LaVS4 (space group I4_1/a) / r2SCAN / unit cell dimension a: 6.240 Å / length of lattice vector c: 14.66 Å / mass per unit volume: 3.703 g/cm³ / mean NN distance: 2.291 Å
Ti3Cu4 (space group I4/mmm) / PBEsol / unit cell dimension a: 3.097 Å / length of lattice vector c: 19.59 Å / mass per unit volume: 7.032 g/cm³ / mean NN distance: 2.559 Å / shortest Ti–neighbor distance in the first coordination shell: 2.587 Å / maximum first-shell Ti–neighbour separation r_max: 3.100 Å [measured: a = 3.13, c = 19.94 Å (tetragonal)]
KLaZrSnO6 (space group I-4) / r2SCAN / unit cell dimension a: 5.723 Å / length of lattice vector c: 8.300 Å / mass per unit volume: 5.913 g/cm³ / mean NN distance: 2.176 Å
C14H18Br2At2N2 (space group P-1), +0.75% uniaxial strain along [100] / r2SCAN / unit cell dimension a: 7.787 Å / cell length b: 8.391 Å / length of lattice vector c: 8.742 Å / mass per unit volume: 2.598 g/cm³ / mean NN distance: 1.298 Å / shortest N–neighbor distance in the first coordination shell: 1.351 Å